Simulation summary

When Mg3HgZn2S6 (magnesium mercury zinc sulfide) (space group P1) (P1 order with 47% unlike pairs) is calculated with PET-MAD-S 1.6 (machine-learned potential), the heat of formation is -1.20 eV/atom. We ran GGA-PBEsol on the Ce-Co-Zn compound Ce3Co2Zn2 (space group C2/m) and found that its calculated density is 8.194 g cm⁻³, its nearest-neighbor distance averaged over all atoms is 2.524 Å, its a is 11.12 Å, its b-axis length is 3.408 Å, its unit cell dimension c is 7.445 Å and its lattice angle β of the conventional cell is 106.0 deg. When ZnZr4In5 (space group P4/mmm) is calculated with HSEsol, the calculated band gap is 0.00 eV. We ran GGA-PBEsol on the Ca-La-Cd compound CaLaCd (space group I4mm) and found that its B_0 is 30 GPa. We ran r²SCAN on the Ca-In compound Ca2In (space group Cmcm) and found that its calculated density is 3.267 g cm⁻³, its nearest-neighbor distance averaged over all atoms is 3.299 Å, its a is 3.854 Å, its b-axis length is 18.53 Å, its unit cell dimension c is 5.550 Å and its shortest distance between indium and a neighbouring atom is 3.298 Å. When KNp2Te6 (space group Immm) (+3% biaxial strain in the (001) plane, other dimensions held) is calculated with vdW-DF2, the calculated band gap is 0.00 eV. We ran MACE-MPA-0 (machine-learned potential) on Co5PbGe (cobalt lead germanide) (space group P4/mmm) and found that its B_0 is 151 GPa. We ran MACE-MPA-0 (machine-learned potential) on NbTaLa2N4O2 (space group Pm) (remark: without LO-TO splitting) and found that its highest Γ-point phonon frequency is 874 cm⁻¹. We ran HSE on NpCuNO (space group P4/nmm) and found that its calculated band gap is 0.00 eV. When the W-V-Mn compound W3VMn8 (space group P3m1) is calculated with r²SCAN, the heat of formation is 0.21 eV/atom. We ran r²SCAN on keatite (SiO2) (+1.2% shear strain between [001] and [110]) (remark: doubtful) and found that its hole eff. mass (directional harmonic avg.) is 3.189 m_e. When HfNbMo2N4 (hafnium niobium molybdenum nitride) (space group P3m1) is calculated with OFR2, the density of states within about 0.4 eV of the Fermi energy is 0.488 states/eV per atom. When YMn2C2 (yttrium manganese carbide) (space group I4/mmm) (spins alternating (100) planes) is calculated with TASK, the density of states within about 0.4 eV of the Fermi energy is 0.491 states/eV per atom and the maximum site-projected spin moment is 2.465 μB. We ran GGA-PBEsol on Lu6PdIn2 (space group P-62m) and found that its density of states within about 0.2 eV of the Fermi energy is 1.244 states/eV per atom. We ran GGA-PBEsol on PdRb2SSe (space group C2/m) (C2/m order with 50% unlike pairs) and found that its heat of formation is -0.90 eV/atom. When AgMnSi (silver manganese silicide) (space group P4/nmm) is calculated with SevenNet-0 (machine-learned potential), the volume per atom is 15.0 Å^3/atom.